DFT results

AuAl2 (Fm-3m) (fluorite-type structure, in shear on (111) along [11-2], other stresses relaxed) was studied in DFT (r2SCAN), where its lowest phonon frequency at 14% shear strain (small-supercell wavevectors, translational modes excluded, negative if imaginary) equals 1.45 THz and its lowest phonon frequency at 17.5% shear strain (small-supercell wavevectors, translational modes excluded, negative if imaginary) equals 1.28 THz.
Within DFT (r2SCAN), lithium fluoride (Fm-3m) (under [110] uniaxial tensile stress) (remark: past the first instability in r2SCAN) is found to have a lowest normal-mode frequency of a small supercell at tensile strain ε = 15% (centre-of-mass translations omitted, negative for an unstable mode) of -3.92 THz and a lowest normal-mode frequency of a small supercell at tensile strain ε = 22.5% (centre-of-mass translations omitted, negative for an unstable mode) of -6.49 THz.
Within DFT (r2SCAN), vanadium aluminum carbide (P63/mmc) (MAX phase, (10-10)[-12-10] shear, other stresses relaxed) is found to have a lowest phonon frequency at 24.5% shear strain (small-supercell wavevectors, translational modes excluded, negative if imaginary) of 2.93 THz.
niobium carbide (Fm-3m) (pure shear stress on the (110) plane in the [1-10] direction) was studied in DFT (r2SCAN), where its lowest phonon frequency at 7% shear strain (small-supercell wavevectors, translational modes excluded, negative if imaginary) equals 1.53 THz.
Within DFT (r2SCAN), SnO2 (P42/mnm) (rutile-type structure, in shear on (110) along [001], other stresses relaxed) is found to have a lowest phonon frequency at 24.5% shear strain (small-supercell wavevectors, translational modes excluded, negative if imaginary) of 1.56 THz.
ZrN (Fm-3m) (in shear on (110) along [1-10], other stresses relaxed) was studied in DFT (r2SCAN) (remark: past the first instability in r2SCAN), where its lowest phonon frequency at 14% shear strain (small-supercell wavevectors, translational modes excluded, negative if imaginary) equals -4.00 THz and its lowest phonon frequency at 17.5% shear strain (small-supercell wavevectors, translational modes excluded, negative if imaginary) equals -7.21 THz.
Within DFT (r2SCAN), ruthenium monosilicide (Pm-3m) (stretched along [111] with all other stress components relaxed to a constant 8 GPa hydrostatic pressure, stress and strain in excess of their hydrostatic values) (remark: past the first instability in r2SCAN) is found to have a lowest normal-mode frequency of a small supercell at tensile strain ε = 10% (centre-of-mass translations omitted, negative for an unstable mode) of -1.81 THz and a lowest normal-mode frequency of a small supercell at tensile strain ε = 17.5% (centre-of-mass translations omitted, negative for an unstable mode) of -4.01 THz.
Within DFT (r2SCAN), cadmium sulfide (F-43m) (under [111] uniaxial tensile stress) is found to have a lowest normal-mode frequency of a small supercell at tensile strain ε = 15% (centre-of-mass translations omitted, negative for an unstable mode) of 1.16 THz.
Within DFT (r2SCAN), iron monoaluminide (Pm-3m) (under [110] uniaxial tensile stress) (remark: a lower, probably false magnetic state was set aside; run without spin, though a magnetic state lies lower at the highest stress) is found to have a lowest normal-mode frequency of a small supercell at tensile strain ε = 5% (centre-of-mass translations omitted, negative for an unstable mode) of 1.88 THz.
Within DFT (r2SCAN), SnCu3 (Pmmn) (D0a, axes ordered b < c < a, shear system (010)[001] with the remaining five stress components relaxed) is found to have a lowest phonon frequency at 10.5% shear strain (small-supercell wavevectors, translational modes excluded, negative if imaginary) of 1.95 THz.
WSe2 (P63/mmc) (2H polytype, in shear on (0001) along [2-1-10], other stresses relaxed) was studied in r2SCAN+rVV10, where its lowest phonon frequency at 6.1% shear strain (small-supercell wavevectors, translational modes excluded, negative if imaginary) equals 0.40 THz.
GaSb (F-43m) (in compression along [111], other stresses relaxed) was studied in DFT (r2SCAN), where its minimum phonon frequency over q-points commensurate with a small supercell at a compressive strain of 12% (excluding acoustic modes at Γ, imaginary given as negative) equals 0.78 THz and its minimum phonon frequency over q-points commensurate with a small supercell at a compressive strain of 14% (excluding acoustic modes at Γ, imaginary given as negative) equals 0.38 THz.
strontium fluoride (Fm-3m) (fluorite phase, (001)[110] shear deformation with the remaining strain components free to relax) was studied in DFT (r2SCAN), where its lowest phonon frequency at 14% shear strain (small-supercell wavevectors, translational modes excluded, negative if imaginary) equals 2.51 THz and its lowest phonon frequency at 21% shear strain (small-supercell wavevectors, translational modes excluded, negative if imaginary) equals 0.82 THz.
titanium dioxide (P42/mnm) (rutile type, tensile loading in the [001] direction, transverse and shear stresses relaxed) was studied in DFT (r2SCAN) (remark: past the first instability in r2SCAN), where its lowest normal-mode frequency of a small supercell at tensile strain ε = 1% (centre-of-mass translations omitted, negative for an unstable mode) equals -0.96 THz, its lowest normal-mode frequency of a small supercell at tensile strain ε = 2.5% (centre-of-mass translations omitted, negative for an unstable mode) equals -3.07 THz, its lowest normal-mode frequency of a small supercell at tensile strain ε = 5% (centre-of-mass translations omitted, negative for an unstable mode) equals -5.05 THz, its lowest normal-mode frequency of a small supercell at tensile strain ε = 10% (centre-of-mass translations omitted, negative for an unstable mode) equals -7.91 THz, its lowest normal-mode frequency of a small supercell at tensile strain ε = 17.5% (centre-of-mass translations omitted, negative for an unstable mode) equals -11.16 THz and its lowest normal-mode frequency of a small supercell at tensile strain ε = 27.5% (centre-of-mass translations omitted, negative for an unstable mode) equals -14.37 THz.
niobium trialuminide (I4/mmm) (D0₂₂, ideal shear in the (001)[010] system, relaxed (other stresses zero)) was studied in DFT (r2SCAN), where its lowest phonon frequency at 17.5% shear strain (small-supercell wavevectors, translational modes excluded, negative if imaginary) equals 2.79 THz.